DFT results

The band of the Y-O stretch of OH bonded to Y (one mode per cell) at the reacting site before the step Y-O-H* + HfCl4 → Y-O-HfCl3* + HCl (earlier: YCp3 binds at O-H and loses Cp as CpH, then H2O replaces the grafted group's Cp with OH, releasing CpH (twice)) on alpha-cristobalite SiO2 (101) surface carrying 4.9 × 10¹⁴ single silanols/cm² (A_cell = 1.6 nm²) was studied in PBEsol (remark: such values missed their lab check in r2SCAN+rVV10; one OH had gained or lost an atom beforehand, which the equation doesn't show; less sure, as it couples to atoms that were held), where its ω_harm equals 607 cm⁻¹. The band of the C-H stretch of CH bonded to two C and Ru (the lower in wavenumber of 2 such; 2 modes per cell) at the reacting site after the step Ru(chd)(CO)3 → Ru(chd)(CO)2* + CO (chd = 1,3-cyclohexadiene) on β-phase Si3N4 (0001) surface with areal densities of 6.0 NH2/nm² and 6.0 NH/nm² (A_cell = 1.5 nm²) was studied in rev-vdW-DF2 (remark: such values missed their lab check in r2SCAN+rVV10; the product may have lower forms), where its ω_harm (intensity-weighted mean) equals 3024 cm⁻¹. Within rev-vdW-DF2, the band of the antisymmetric Ti-Cl stretch of Cl bonded to Ru and Ti (one mode per cell) at the reacting site before the step TiCl2* → TiCl* + Cl* (earlier: TiCl4 dissociates at its bond to Cl, then the fragment gives Cl to the face) on clean Ru(0001) surface (A_cell = 1.0 nm²) (remark: such values missed their lab check in r2SCAN+rVV10) is found to have an ω_harm of 373 cm⁻¹. The N_Si-Al_Si complex in diamond cubic Si (charge -1, Cs symmetry, local vibrational mode: the 2nd highest of 2) was studied in HSE06 at r2SCAN's lattice, where its harmonic vibrational frequency (64-site supercell, single k-point) equals 640 cm⁻¹.